Calculated properties

1. tetragonal Sc2As in P4/nmm: r2SCAN+rVV10 E_form -1.13 eV atom⁻¹
2. φ-In2Ag: HSE06 (remark: doubtful: it includes the strain energy of another functional's geometry) E_form -0.04 eV atom⁻¹